formula  system  functional  remark  D_0 [eV]
gas-phase dissociation Ge(Me-amd)2 → Ge(Me-amd) + Me-amd  Me-amd: N,N'-dimethylacetamidinato  r2SCAN-D4//ωB97X-D3(BJ)  not checked against measurements  2.84
gas-phase dissociation NbF5(SMe2) → NbF5 + Me2S  -  r2SCAN-D4//ωB97X-D3(BJ)  not checked against measurements  0.90
gas-phase removal of the THF ligand from NbF5(thf) to give bare NbF5  thf: tetrahydrofuran  ωB97M-V//ωB97X-D3(BJ)  not checked against measurements  1.19
the gas-phase dissociation Co(CO)2(NO)(PMe3) → Co(CO)2(PMe3) + NO  -  PBE0-D3(BJ)//ωB97X-D3(BJ)  not checked against measurements  2.10
the gas-phase dissociation Zr(allyl)Cl3 → Zr(allyl)Cl2 + Cl  -  CCSD(T)//ωB97X-D3(BJ)  not checked against measurements  4.42
gas-phase dissociation CoCp(CO)(SMe2) → CoCp(SMe2) + CO  -  B2GP-PLYP-D3(BJ)//ωB97X-D3(BJ)  not checked against measurements; a ground state's spin is unsure  2.22
gas-phase dissociation Ti(GeH3)(NMe2)3 → Ti(NMe2)3 + GeH3  -  r2SCAN-D4//ωB97X-D3(BJ)  not checked against measurements  2.55
the gas-phase dissociation CoCp(PF3) → Co(PF3) + Cp  -  B2GP-PLYP-D3(BJ)//ωB97X-D3(BJ)  not checked against measurements  3.50